Simulation summary

| Formula | Symmetry | Case | Theory | Remark | Result |
|---|---|---|---|---|---|
| W | Im-3m | ordered alloy with Mo substituting for 1 of 16 W atoms, W15Mo (Pm-3m), neutral cell, [100] uniaxial tension with lateral and shear stresses relaxed | DFT (r2SCAN) | not checked against measurements; earlier instabilities weren't tested; too small to tell from the k-mesh's error | solute-induced relative change in the host's ideal strength in tension -0.1 % |
| gaseous MeNH2 | - | name: methylamine | binary-encounter-Bethe (BEB) theory on G0W0 levels//ωB97X-D3(BJ) | not checked against measurements | electron energy E_max at peak ionization cross section 76 eV |
| bare monoclinic ZrO2(-111) | - | F atom (bonded to C; one of 3 alike) of intact adsorbed CF4, coverage 0.75 per nm² | r2SCAN ΔSCF on r2SCAN+rVV10 geometries | not checked against measurements | F 1s core-level shift (CLS) from the line of F bound to C in gas-phase CF4 -0.26 eV; initial-state contribution to the F 1s core-level shift relative to F bonded to C in gas-phase CF4 0.80 eV; F 1s BE shift due to final-state effects, referenced to F bound to C in CF4 vapor -1.06 eV |
| hydroxylated alpha-phase Al2O3 (0001) with 15.3 × 10¹⁴ bridging OH groups per cm² | - | Cl atom (in Cl2Si; bonded to Si; accepting an H bond from O; Cl-Si 2.19 Å) of the adsorbed product of the step O-H* + O-SiCl3* → (O)2SiCl2* + HCl (earlier: SiCl4 binds at O-H and loses Cl as HCl), adsorbate coverage of 0.73 per nm² | r2SCAN on r2SCAN+rVV10 geometries | the product may have lower forms | Cl Bader charge (ground state) -0.75 e; Bader charge on Cl in the core-hole state, including the charge of the hole 0.01 e; increase in the adsorbate's Bader electron population with the core hole (an overestimate of the charge transfer) 0.20 |
| a-InZnO (In:Zn = 5:1) | - | O atom (neighbours Zn at 2.07 Å (which has 4 O), In at 2.16 Å (5 O), In at 2.19 Å (6 O), In at 2.33 Å (6 O)), pristine, quenched model 3, 1 eV broadening, energies calibrated against the measured ZnO peak | r2SCAN with half a core hole | such values missed their lab check; a learned potential made the glass | E_onset (O K-edge, σ = 0.25 Mb) 531.57 eV; center of gravity of the O K-edge absorption from 528 to 548 eV 538.13 eV; O K-edge XAS peak position (1st of 2 peaks) 534.4 eV; position of the 2nd of 2 oxygen K-edge absorption peaks 539.3 eV |
| α-quartz SiO2(10-10) (7.6 vicinal silanols nm⁻²) | - | band of the Si-O stretch of OH bonded to Si (mixed with the motion of the slab's own bonds; the 3rd highest in wavenumber of 3 such; one mode per cell) at the reacting site after the step O-H* + HfCl4 → O-HfCl3* + HCl, supercell cross-section 1.3 nm² | r2SCAN+rVV10 | the product may have lower forms | ⟨d⟩ of the stretching bonds 1.641 Å; Cartesian interatomic force constant along the bond 24.4 eV/Å²; band composition (share of the assigned motion) 66 % |
| m-HfO2 | - | nearest-neighbor La_Hf–Lu_Hf pair, charge -1, spin 1/2, about C1 symmetry, nucleus: O with 3 Hf at 2.13 to 2.21 Å and 1 La at 2.43 Å, 4.45 Å from the atom with the most spin | DD-PBE0 on HSE06 geometries | this charge is never the stable one | isotropic ¹⁷O hyperfine constant A_iso -3.19 MHz; anisotropic ¹⁷O hyperfine coupling constant b (A∥ = a + 2b) -2.11 MHz; C_Q(¹⁷O) 0.95 MHz; Voronoi spin population of the atom 0.011 electrons |
| Si(110), with one H on each top Si atom | - | etch step (*Si)(*SiH)2Si• + BCl3(g) → (*Si)(*SiH)2SiCl + BCl2(g) (the dangling bond taking Cl from BCl3), 1.25 nm² cell | r2SCAN+rVV10 | its k-points omit Γ, so the gap may be too wide | calculated band gap of the thin slab before the reaction step, including surface states 1.21 eV; calculated thin-slab energy gap at the reaction saddle point, taking surface states into account 1.03 eV; calculated electronic band gap of the thin slab model at the end of the step, including surface states, with any evolved gas removed 2.08 eV |
| Ir | Fm-3m | solute Mn on the (111) surface, unreconstructed, with the B step (close-packed, with a triangular microfacet), on the vicinal (332) surface with terraces 12.5 Å wide, one Mn per 8.1 Å of step, with Mn in place of a top-layer Ir atom at the step's foot | RPBE on rescaled PBEsol geometries | - | local magnetic moment on Mn 3.1 Bohr magnetons |
| diamond (C) | - | Li_C center, charge -2, spin 1/2, about C3v symmetry, nucleus: C with 4 C at 1.49 to 1.55 Å, 1.49 Å from the atom with the most spin, mean of 3 alike | hybrid DFT (HSE06) | - | ¹³C Fermi contact term a -14.7 MHz; axial component b of the carbon-13 hyperfine tensor (A∥ = a + 2b) 1.37 MHz; Voronoi spin population of the atom -0.002 electrons; spin-up minus spin-down s occupation in the atom's PAW sphere -0.002 electrons; l = 1 component of the spin population in the atom's PAW sphere -0.008 electrons |
| zinc-blende GaP | F-43m | interstitial Be, in the lowest form on its migration path | DFT (r2SCAN) | not checked against measurements | Ω_rel for q = +2 with E_F at the valence-band maximum 9.7 Å3; relaxation volume in charge state +2 with the Fermi level at the conduction band minimum 3.6 Å3 |
| Pca2₁ HfO2 with 6.25% Mg on cation sites, compensated by vacancies on 3.12% of O sites | - | film orientation (111), biaxial strain -2%, one Hf30Mg2O62 SQS, switching path: uniform, via Pbcm, oxygen through the cation planes | DFT-LDA | not checked against measurements | polarization switching barrier 149.1 meV per formula unit; reaction energy of polarization switching, E_final − E_initial, without dopant rearrangement 10.1 meV per formula unit; switched charge density along c divided by two (P_s) 68.6 μC/cm² |
| hydroxylated, reconstructed tetragonal SrTiO3(001) with a SrO termination, twofold Sr-bridging OH and lattice OH, after adsorbing 3.3 HCl per nm² | - | removal of one surface atom as H2O(g), 1.21 nm^2 surface supercell | RPBE//r2SCAN+rVV10 | not checked against measurements; a rebuilt layer, which a real surface needn't reach; an upper bound | energy required for removal at the least strongly held site found, any ligands being taken from the surface 0.31 eV |
| V_O carrying 2 extra H atoms near the amorphous SiO2/orthorhombic HfO2(100) interface | - | at a depth of 0.7 Å in orthorhombic HfO2, measured from interface 1 | DFT (r2SCAN) | one site in one model; the same calculation in HSE06 missed its lab check | thermodynamic transition level (+2/0) with respect to the valence band maximum of orthorhombic HfO2 3.51 eV |
| a-GaZnO (Ga:Zn = 1:1) | - | Zn atom (bonded to 4 O; 3.97 Å from the defect) at interstitial H (charge +1; as a hydroxyl; nearest metals Ga at 2.4 Å, Zn at 2.6 Å, Ga at 3.2 Å, Zn at 3.4 Å and Zn at 3.6 Å) | DFT (r2SCAN) | not checked against measurements; a learned potential made the glass; includes a lasting rearrangement of the glass; without the cell's charged background, about 0.2 eV higher per unit of positive charge; with the core hole its sign may differ | Zn 1s binding energy shift without final-state effects, relative to the Zn average in the defect-free film -0.43 eV; initial-state contribution to the Zn 1s binding energy shift, referenced to the same atom with no defect present -0.24 eV |
| uncoated wurtzite-phase ZnO (10-10) | - | ordered monolayer of the carboxylic acid C13H23F3O2 (R-COOH → RCOO* + H*, R = 12,12,12-trifluorododecyl, H* on a surface anion), packing density 3.98 molecules/nm², 2 per supercell | rev-vdW-DF2 | not checked against measurements | ΔE_rxn per molecule (vs uncoated surface + gas, negative if favourable) -2.99 eV; areal reaction energy ΔE/A (uncoated surface and gas as reference, ΔE < 0 favorable) -11.9 eV/nm² |
| amorphous oxide with a metal composition of In:Ga:Zn = 2:3:1 | - | nearest metal to an H on metal at an O vacancy holding one H (charge -1; with two electrons trapped on metals) | LAK ΔSCF on r2SCAN geometries | not checked against measurements; a learned potential made the glass; without the cell's charged background, about 0.2 eV higher per unit of positive charge; some sites may ionize in a larger cell; some sites include a lasting rearrangement of the glass; most sites are probably less stable than at charge +1 | site-averaged Zn 2p CLS (4 Zn sites, site BE minus mean Zn BE in the defect-free film) -0.06 eV; minimum Zn 2p core-level binding-energy shift over 4 Zn sites (relative to the Zn mean in the defect-free film) -0.50 eV; highest Zn 2p core-level shift among 4 Zn sites, relative to the mean Zn 2p binding energy of the defect-free film 0.29 eV |
| an adatom of In on free-standing monolayer 1T-SnSe2 | - | - | hybrid DFT (HSE06) | such sites, shapes and spins missed their lab check | total magnetic moment (spin only) in charge state +2 1 Bohr magnetons; nearest-neighbor distance of the In atom (to Se) in the +2 charge state 2.70 Å; h_In above the outer atomic plane (q = +2) 1.64 Å; Bader net charge on indium in charge state +2 0.93 e; total magnetic moment (spin only) in charge state +1 0.0 Bohr magnetons; nearest-neighbor distance of the In atom (to Se) in the +1 charge state 3.08 Å |
| amorphous Ga2O3 | - | O atom (bonded to 3 Ga; 2.20 Å from the defect) at an O vacancy holding two H (charge 0; as two H on metals; the missing O was bonded to 3 Ga; nearest metals Ga at 1.6 Å, Ga at 2.0 Å, Ga at 2.1 Å, Ga at 3.0 Å and Ga at 3.6 Å) | LAK on r2SCAN geometries | such values missed their lab check; a learned potential made the glass | ¹⁷O quadrupolar coupling constant C_Q 5.69 MHz |
| aqueous cleavage of the Si-Ge bond of Si(OH)2-Ge on an edge of a ten-atom cage cut from silicon and capped with H, as on a (100) face, with Si elsewhere (a cluster model of SiGe) by water | - | model with 3 extra explicit waters, reacting associatively in pure water | LC-ωPBE-D3(BJ)/SMD//B3LYP-D4 | this method missed its lab check | Gibbs energy change ΔG for forming the prereaction complex from the separated reactants at 25 °C 8.3 kJ/mol; ΔG‡(TS1) vs. separated reactants (Si–O formation, 25 °C) 53.6 kJ/mol; ΔG of the first intermediate (adduct) vs. separated reactants at 25 °C 51.2 kJ/mol; G(TS2) − G(separated reactants) for Si–Ge bond breaking with H transfer at 25 °C 68.0 kJ/mol; second-intermediate free energy referenced to the free reactants (bond broken, entering group bonded to the centre, 25 °C) 65.5 kJ/mol; free energy of the third transition state (2 hydrogen transfers) relative to the isolated reactants at 25 °C 61.5 kJ/mol |
| the first transition state in the aqueous cleavage of the Sn-O bond of Sn(OH)3-OSn(OH)2CH3 (a cluster model of a tin-oxo resist) by HF with H3O⁺ | - | 3 further explicit waters, etchant at 1 mol/L, its parts already together, a path on which the metal first binds the new group; at this point: Sn-F forms and H transfer | B3LYP-D4/C-PCM | - | Sn–O(leaving group) distance 2.177 Å; magnitude of the imaginary vibrational frequency 67 cm⁻¹; r(Sn–F, forming) 3.162 Å; ∠(incoming group···central atom–leaving group) 88 degrees |
| a-GaZnO (Ga:Zn = 5:1) | - | O atom (bonded to 2 Ga and 1 Zn; 2.71 Å from the defect) at an O vacancy holding one H (charge +1; as H on metal; the missing O was bonded to 3 Ga; nearest metals Ga at 1.6 Å, Ga at 1.9 Å, Ga at 2.3 Å, Ga at 3.2 Å and Ga at 3.6 Å) | HSE06 on r2SCAN geometries | such values missed their lab check; a learned potential made the glass; includes a lasting rearrangement of the glass | ¹⁷O quadrupolar coupling constant C_Q 6.24 MHz |
| the reaction MoO2(acac)2* → MoO2(CH3C(O)CHC(CH2)O)(acac)* + H* on Mo(321) precovered with 7.8 O per nm² | - | 1.67 nm² cell, acac: acetylacetonate | rev-vdW-DF2 | this method missed its lab check on clean surfaces' barriers | E_a from the adsorbed reactant 0.37 eV; TS energy vs. gas-phase reactant -3.19 eV |
| gaseous Ru(CH3C(O)CHC(CH2)O)(acac)2 | - | acac: acetylacetonate | r2SCAN-D4//ωB97X-D3(BJ) | the singlet is spin-contaminated, so the true gap may be twice this | singlet–triplet splitting E(S) − E(T) 8.4 kJ/mol |
| wurtzite AlN | - | nearest-neighbor Y_Al–N_i pair, charge +1, spin 1, about C1 symmetry, nucleus: Al with 5 N at 1.85 to 2.30 Å, 2.3 Å from the atom with the most spin | hybrid DFT (HSE06) | the isotropic part lacks core polarization | ²⁷Al isotropic hyperfine coupling constant 4.46 MHz; ²⁷Al anisotropic hyperfine constant b (A∥ = a + 2b) 2.25 MHz |
| freestanding ZrO2 membrane with (-111) faces and 6 cation layers, derived from the monoclinic P21/c polymorph | - | unpassivated, 44 Å² cell containing 2 Gd_Zr and 1 oxygen vacancy, dopants in the second cation layer from the surface | r2SCAN on r2SCAN+rVV10 geometries | not checked against measurements; includes a move of the O vacancy to the surface | energy of solution of bixbyite Gd2O3 with formation of monoclinic ZrO2 0.194 eV per Gd; vacuum-level offset of the doped film minus that of the undoped film (dopant-side face relative to the opposite face) -0.33 eV |
| 4H-CSi | P63mc | nearest-neighbor Cl_C–Ti_Si pair, 4H polytype, charge +1, spin 1, on the quasi-cubic site of C and the quasi-cubic site of Si, about Cs symmetry, nucleus: Ti with 4 C at 1.96 to 2.38 Å, 1 Cl at 2.41 Å and 1 Si at 2.63 Å, part of the defect and with the most spin | hybrid DFT (HSE06) | not checked against measurements; the ground state is unsure | ⁴⁷Ti QCC 50.8 MHz; EFG asymmetry parameter η 0.53 |
| second intermediate in the aqueous cleavage of the Si-O bond of Si(OH)3-OSi(CH3)3 (a cluster model of a silylated oxide or low-k film) by HF with H3O⁺ | - | 3 further explicit waters, etchant at 1 mol/L, its parts already together, associative path; at this point: adduct | ωB97M-V/SMD//B3LYP-D4 | - | Si–O(leaving group) Wiberg bond index 0.44; IAO partial charge of the central Si 1.94 e; IAO charge on the leaving O -0.83 e; Si-F WBO (newly formed bond) 0.52 |
| interstitial H in amorphous SnO2 | - | charge -1, as a hydroxyl whose O is bonded to Sn at 2.08 Å, Sn at 2.12 Å, with the next O 1.58 Å from H | DFT (r2SCAN) | a learned potential made the glass; this method's wavenumbers just missed their lab check | harmonic O-H stretching frequency 2739 cm⁻¹; length of the O–H bond 1.015 Å; net Bader charge of H 0.67 e |
| an extra Sb atom in amorphous Ru72B28 | - | relaxed from the largest voids, mean over sites | RPBE on r2SCAN geometries | not checked against measurements; a learned potential made the glass; other atoms move most in some hops | E_sol(TS) of the lowest-barrier hop, ref. bulk Sb 2.99 eV |
| TaN | P-62m | dissolved Cu, rich limits set by the pure elements or spontaneous vacancies, ignoring other compounds | DFT (r2SCAN) | this method missed its lab check; may not be converged with the cell's size; this route is in doubt | Ta-rich equilibrium activation enthalpy of diffusion via V_Ta, with its most stable site as the zero of energy 6.62 eV; equilibrium activation energy for diffusion by the Ta vacancy mechanism, relative to its most stable site (N-rich limit) 3.92 eV |
| gas-phase dissociative ionization e⁻ + YH(NEtMe)2 → Y(NEtMe)2⁺ (rearranged) + H + 2 e⁻ | - | - | r2SCAN-D4//ωB97X-D3(BJ) | not checked against measurements | thermochemical onset at 0 K 7.79 eV |